Computed values

| Crystal | Space group | System | Functional | Remark | Substitution energy E_sub [eV] |
|---|---|---|---|---|---|
| Zr₃CAs | Cmcm | substitutional P impurity at the As site, 1 out of 6 | DFT-r2SCAN | - | -0.32 |
| B2 PdAl | Pm3̄m | substitutional Ti impurity at the Al site, 1 out of 16 | DFT-PBEsol | doubtful | 0.77 |
| Cd6S5Se | Pmmm | As substituting for S (site 3 of 3), 1 in 20 | DFT-r2SCAN | - | 2.40 |
| A15 Nb₃Si | - | substitutional Cd impurity at the Si site, 1 out of 8 | mBEEF | doubtful: it includes the strain energy of another functional's geometry | 2.14 |
| antiperovskite Sc3InN | Pm-3m | Sr substituting for In, 1 in 8 | SG4 | - | 5.99 |
| Ti2RhCuAl8 | P4/mmm | Hg substituting for Al (next to 5 Al, 2 Rh and 2 Ti), 1 in 16 | DFT-PBEsol | - | 0.42 |
| beta-aluminum titanate | - | substitutional Ru impurity at the Ti site, 1 out of 6 | DFT-PBEsol | - | 7.67 |
| Cs₂As₃ | Fmmm | substitutional Si impurity at the As site (site 2 of 2), 1 out of 18 | SevenNet-l3i5 (machine-learned potential) | - | 0.71 |
| MgNi₄Ga₃ | R3̄m | substitutional Al impurity at the Ga site (8-fold site), 1 out of 12 | DFT-r2SCAN | - | -0.57 |
| Sc₄As₃Te | Cmmm | substitutional S impurity at the Te site, 1 out of 4 | DFT-r2SCAN | - | -1.55 |
| Ag₂Cu₂TiS₄ | I4̄2m | substitutional Hf impurity at the Ti site, 1 out of 4 | SevenNet-0 (machine-learned potential) | - | 0.02 |
| hexagonal Sb2Te | P-3m1 | Se substituting for Te (6-fold site), 1 in 12 | DFT (LDA) | doubtful: it includes the strain energy of another functional's geometry | -0.14 |
| FeSi (iron monosilicide) | Pm3̄m | substitutional Pb impurity at the Si site, 1 out of 16 | AM05 | doubtful: it includes the strain energy of another functional's geometry | 5.38 |
| SrRh₂SiGe | Cmme | substitutional Sb impurity at the Si site, 1 out of 6 | OFR2 | doubtful: it includes the strain energy of another functional's geometry | 0.62 |
| Zr₂Ta₂MoC₅ | Cm | substitutional B impurity at the C site (next to 6 Ta), 1 out of 15 | MACE-MPA-0 (machine-learned potential) | - | 0.01 |
| chalcopyrite-type zinc silicon phosphide | - | substitutional Mn impurity at the Si site, 1 out of 10 | DFT-r2SCAN | - | 1.24 |
| Ba2ZnO2Cl2 | C2/m | Cd substituting for Zn, 1 in 6 | DFT-HSE06 | - | 0.83 |
| Ca2Pt4Zn3Sn | P-4m2 | In substituting for Zn (5-fold site), 1 in 12 | PET-OMAD-S (machine-learned potential) | - | 0.22 |
| Ru₃PtAl₄ | Pmmm | substitutional Si impurity at the Al site (next to 6 Al and 8 Ru), 1 out of 16 | r²SCAN+SOC | doubtful: it includes the strain energy of another functional's geometry | -0.19 |
| Cu3Au-type PtCu₃ | - | substitutional Bi impurity at the Pt site, 1 out of 8 | DFT-PBEsol | - | 1.35 |
| Ag17Cu3 | P1 | Cd substituting for Ag (site 13 of 17), 1 in 34 | DFT-PBEsol | - | -0.22 |
| Au9AgIn2 | P4/mmm | Pd substituting for Au (site 2 of 4), 1 in 18 | PET-OMat-S (machine-learned potential) | - | -0.70 |
| stannite Cu₂HgGeS₄ | I4̄2m | substitutional Ca impurity at the Hg site, 1 out of 4 | DFT-PBEsol | - | -3.29 |
| Cu₂GaAlO₄ | Imm2 | substitutional Pb impurity at the Cu site (site 2 of 3), 1 out of 8 | AM05 | doubtful: it includes the strain energy of another functional's geometry | 1.26 |